| Formula | Space group | Case | Theory | Result |
|---|---|---|---|---|
| RuNiCuAl2 | I4mm | (110) surface, 6.3 Å film | GGA-PBEsol | near-Fermi-level density of states (DOS, window half-width ≈ 0.2 eV) 0.584 states/eV per atom |
| Cr5Fe3 | Cmmm, No. 65 | - | GGA-PBEsol | near-Fermi-level density of states (DOS, window half-width ≈ 0.2 eV) 0.786 states/eV per atom; electron spin polarization in an energy window around EF 13.31 %; arithmetic mean of the Voigt and Reuss shear moduli 122.6 GPa; Young's modulus E in the Hill approximation 317.0 GPa; maximum local spin moment 2.290 Bohr magnetons; polycrystalline Poisson's ratio ν (Hill average) 0.293 |
| (1 0 0) Y2Cr2CSi2 surface | C2/m, No. 12 | 8.5 Å film | r2SCAN+rVV10 | near-Fermi-level density of states (DOS, window half-width ≈ 0.2 eV) 0.497 states/eV per atom; electron spin polarization in an energy window around EF 30.61 %; maximum local spin moment 3.097 Bohr magnetons |
| (1 1 0) MoCo3Al2 surface | P4/mmm, No. 123 | 3.9 Å film | r2SCAN meta-GGA | near-Fermi-level density of states (DOS, window half-width ≈ 0.2 eV) 0.743 states/eV per atom; electron spin polarization in an energy window around EF -46.13 % |